Computed values

compound  system  method  remark  Be incorporation energy per Be (wurtzite BeO in, monoclinic HfO<sub>2</sub> out) [eV per Be]  change in vacuum level difference upon doping (initially higher-E<sub>vac</sub> face minus initially lower-E<sub>vac</sub> face) [eV]
a free-standing (100) film of 6 cation layers cut from polar orthorhombic (Pca21) Hf0.5Zr0.5O2  polar axis c, Hf and Zr in alternate planes, 1×2 cell, bare, doped with 1 Be for Hf and 1 O vacancy per 51 Å² cell, dopants in the second cation layer at the face with the lower vacuum level before doping  LDA on r²SCAN+rVV10 geometries  not checked against measurements; the doped film is only metastable  1.300  -0.22